DFT results

Crystal & Symmetry & System & Theory & Remark & Work function [eV] & experimental value \\
\hline
(0001) samarium oxide surface & P3̄m1, No. 164 & 5.8 Å slab & PBEsol+SOC & - & 4.7 & Sm2O3 (phase not stated): work function 3.32 eV (apparent (Richardson) work function, pulsed emission, thermionic emission) \\
(101̄1) LaZn₂As₂ surface & P3̄m1, No. 164 & 9.7 Å slab & r2SCAN & - & 3.3 & - \\
Sc2Al3Ge2 & - & (100) film, about 10 Å thick (on the ordered crystal's own axes), with In for the outermost Al & LDA & - & 4.3 & - \\
(001) BaInAs surface & Pnma, No. 62 & 9.5 Å slab & PBEsol & - & 3.6 & - \\
(010) La₃Ag₃In surface & P1̄, No. 2 & 11.2 Å slab & PBEsol & - & 2.9 & - \\
(101̄1) Rh₄Cu surface & R3̄m, No. 166 & 6.9 Å slab & HSE06 & - & 4.5 & - \\
(001) Ir₂NiGe₄ surface & C2/m, No. 12 & 11.1 Å slab & r²SCAN+rVV10 & - & 4.8 & - \\
(100) HfCoSi₃ surface & Cmmm, No. 65 & 7.6 Å slab & HSE06 & - & 4.7 & - \\
(100) TaRh₂Al surface & I4/mmm, No. 139 & 6.1 Å slab & mBEEF & - & 4.7 & - \\
(110) Ag₆ZnSn₂ surface & Immm, No. 71 & 5.7 Å slab & r2SCAN & - & 4.4 & - \\
(311) Sr₂Rh surface & Fm3̄m, No. 225 & 10.9 Å slab & r²SCAN+D3(BJ) & doubtful: the cells may differ in a second way, such as a distortion that only some of them made, so their differences needn't come from the stated change & 2.5 & - \\
(100) VPt₇ surface & I4/mmm, No. 139 & 3.9 Å slab & HSE06 & - & 5.5 & - \\
(112̄0) Ba₃Sr surface & P6̄m2, No. 187 & 6.4 Å slab & r2SCAN & - & 2.4 & - \\
(001) MgZn₂ surface & C2/c, No. 15 & 12.1 Å slab & LDA & - & 4.0 & - \\
Au3SbBi2 & - & (100) film, about 14 Å thick ({11-20} on the underlying hexagonal axes) & v2-sregTM & - & 4.2 & - \\
(112̄0) VTa₂NbC₄ surface & R3m, No. 160 & 7.7 Å slab & HISS & - & 4.0 & - \\
(010) Y₂RhSn surface & P2₁/m, No. 11 & 7.7 Å slab & TM & - & 3.4 & - \\
WMoIrAg & Pmma & (100) surface, 8.9 Å film & HSEsol & - & 5.0 & - \\
(112̄0) V₂IrC surface & R3m, No. 160 & 4.2 Å slab & HSEsol & - & 4.3 & - \\
Sc5S2 & C2/c & (001) surface, 6.2 Å film & HSE12s & - & 3.3 & - \\
(101̄0) YPtNi surface & P6̄2m, No. 189 & 5.9 Å slab & HSE06 & - & 3.4 & - \\
(111) VCr surface & Fd3̄m, No. 227 & 6.6 Å slab & r2SCAN & - & 4.2 & - \\
(010) NbMo₅ surface & C2/m, No. 12 & 8.9 Å slab & HSE06 & - & 4.6 & - \\
(100) TaNb₇ surface & I4/mmm, No. 139 & 11.6 Å slab & HSE06 & - & 4.7 & - \\
(110) TiNb₂CN₂ surface & I4/mmm, No. 139 & 6.5 Å slab & HSE06 & - & 2.8 & - \\
(100) beta-zirconium monosilicide surface & Cmcm, No. 63 & 7.5 Å slab & r2SCAN & - & 4.0 & - \\
(110) RhCo₂Al₃ surface & P4/mmm, No. 123 & 4.1 Å slab & HSEsol & doubtful & 4.6 & - \\
(111) Fr₂WBr₆ surface & Fm3̄m, No. 225 & 18.5 Å slab & BEEF-vdW & - & 4.2 & - \\
SrAu₂AgAl₂ & - & (112̄0) thin film, approx. thickness 9 Å, Mg instead of the outermost Ag & r2SCAN & - & 3.8 & - \\
(101) BaIr₂As₂ surface & I4/mmm, No. 139 & 15.4 Å slab & BEEF-vdW & - & 4.0 & - \\
(110) NbCu₂Zn₃ surface & P4/mmm, No. 123 & 8.0 Å slab & PBEsol & - & 4.4 & - \\
NbPtSe₂Te₂ & - & 2D slab & LDA & doubtful & 4.7 & - \\